Simulation summary

Crystal & Symmetry & Case & Functional & γ_surf [J/m2] \\
\hline
Fe₂Ge₃ & R3̄c, no. 167 & (112̄3) slab & r2SCAN meta-GGA & 0.94 \\
Zn₂NI & Pnma, no. 62 & (011) slab & r2SCAN meta-GGA & 0.45 \\
TlBa₂FeO₅ & Cmc2₁, no. 36 & (010) slab & r2SCAN+U & 0.74 \\
NiAs-type manganese antimonide & P6₃/mmc, no. 194 & (101̄0) slab & r2SCAN meta-GGA & 0.77 \\
In₃AsP₂ & Cc, no. 9 & (010) slab & r2SCAN meta-GGA & 0.64 \\
Rh₂TaGa & I4/mmm, no. 139 & (101) slab & r2SCAN meta-GGA & 2.39 \\
Pb2WO5 & C2/m & (11-1) surface & r2SCAN meta-GGA & 0.29 \\
SrLa2O4 & Pnma & (100) surface & r2SCAN meta-GGA & 0.83 \\